With PET-MAD-S 1.6 (machine-learned potential), we obtain for Ba3Br4Cd4Sb4Sr (Pm) an elastic Debye temperature of 166.7 K.
Calculations on AgBaGaMg (R3m) with PBEsol yield an elastic Debye temperature of 184.7 K.
Calculations on ordered Si0.5Ge0.25Sn0.25 (Ama2) with PBEsol yield an elastic Debye temperature of 318.9 K.
Calculations on In6BiSb2Se3 (C2/m) with PET-MAD-S 1.6 (machine-learned potential) yield an elastic Debye temperature of 224.8 K.
With PBEsol, we obtain for IrRh5W2 (Amm2) an elastic Debye temperature of 444.5 K.
Calculations on Ba3Ge2Zn4 (C2/m) with PBEsol yield an elastic Debye temperature of 216.6 K.
Calculations on HfSiTa (Ima2) with r2SCAN yield an elastic Debye temperature of 410.5 K.
With PET-MAD-S 1.6+D3(BJ) (machine-learned potential), we obtain for AsGa5N2P2 (Imm2) an elastic Debye temperature of 456.6 K.
With SevenNet-l3i5 (machine-learned potential), we obtain for Ba4Co4GeSi3 (I4mm) (remark: doubtful: it relaxed to a cell whose proportions differ from the given one's by over 8%) an elastic Debye temperature of 198.4 K.
Calculations on CoMo2Ni2Si4 (Imm2) with PET-OMat-S (machine-learned potential) yield an elastic Debye temperature of 389.8 K.
With MACE-MPA-0 (machine-learned potential), we obtain for BaTaNO2 (Imma) an elastic Debye temperature of 478.5 K.
Calculations on Tl2MnBrCl5 (I4mm) with PBEsol yield an elastic Debye temperature of 149.8 K.
Calculations on Mg2ZnCdTeSe3 (Cm) with PET-OMat-S (machine-learned potential) yield an elastic Debye temperature of 210.6 K.
With r2SCAN, we obtain for Li4Ba2SrCaP4 (C2/m) an elastic Debye temperature of 368.7 K.
With PET-OMat-S (machine-learned potential), we obtain for Cu3Pd5Sn3 (Cm) an elastic Debye temperature of 219.6 K.
With MACE-MPA-0 (machine-learned potential), we obtain for Cu8GaSi2 (Immm) an elastic Debye temperature of 328.4 K.
Calculations on CrMo4Ta (P2/m) with r2SCAN yield an elastic Debye temperature of 427.2 K.
With PBEsol, we obtain for C4CaCdN4S4 (C2) an elastic Debye temperature of 197.5 K.
Calculations on Te3TiZr (P2_1/m) with PBEsol yield an elastic Debye temperature of 245.1 K.
With PBEsol, we obtain for Ta6Mo5Co (Immm) an elastic Debye temperature of 359.2 K.
With PBEsol, we obtain for As2Pd3 (Ibam) an elastic Debye temperature of 286.6 K.
With PBEsol, we obtain for Y2PtIn (P4/mmm) an elastic Debye temperature of 222.2 K.
With PBEsol, we obtain for CaCu2In (Pmma) an elastic Debye temperature of 283.7 K.
Calculations on AsS2Sc3 (C2/m) with HSE06 yield an elastic Debye temperature of 486.8 K.
With PBEsol, we obtain for GaMgRu (Amm2) an elastic Debye temperature of 413.5 K.
With PBEsol, we obtain for AgLa8Sn2 (C2/m) an elastic Debye temperature of 133.0 K.
With r2SCAN, we obtain for AsSbSiZn (I2_12_12_1) an elastic Debye temperature of 324.8 K.
With PBEsol, we obtain for CoSc5 (C2/m) an elastic Debye temperature of 370.4 K.
Calculations on Ni3V (Pmmn) with PBEsol yield an elastic Debye temperature of 500.7 K.
Calculations on S2Sc6Te3 (C2) with PET-OMat-S (machine-learned potential) yield an elastic Debye temperature of 269.2 K.
With PET-OMAD-S (machine-learned potential), we obtain for Pb3ZnSTeSe2 (Amm2) an elastic Debye temperature of 145.7 K.
With PBEsol, we obtain for Y2ZnAl (P4/mmm) an elastic Debye temperature of 335.7 K.